Calculated properties

Crystal; System; Functional; Remark; Upper temperature limit of the ALD window (scanned from 50 to 400 °C) [°C]
Rh(100) surface under thermal ALD of Rh with [RhCl(CO)2]2 and B2H6 supplied in turn; doses: 10 Pa for 2 s then 100 Pa for 10 s, with 5 s purges; a mean-field microkinetic model on rev-vdW-DF2 (worse than guessing on published processes); "this model missed its lab check; the model has no sink for the precursor's carbon, so any that stays limits growth; no sign that the precursor is stable; saturation is unsure, as dense layers rebuild the surface; rests on which adsorbates are assumed to crowd each other; the film may be impure; near this end, growth counts as unlimited only by its amount, and may be saturated"; 100